First-principles data

When the reaction Al-O-H* + InMe3 → Al-O-InMe2* + CH4 (next cycle's ligand exchange; following O-H* + AlMe3 → O-AlMe2* + CH4 and then O-AlMe2* + H2O → O-AlMe(OH)* + CH4 and then O-AlMe(OH)* + H2O → O-Al(OH)2* + CH4; the grafted Al is bonded to one O and one OH of the surface) on α-cristobalite SiO2(101) surface with 4.9 single silanol groups/nm² (1.63 nm² supercell) is calculated with HSE06-D3(BJ)//r2SCAN+rVV10 (remark: the reference surface relaxed to a lower form; the starting fragment isn't quite the equation's), the lowest unoccupied eigenvalue of the final-state slab (E_vac = 0, any gas-phase product removed) is -1.08 eV.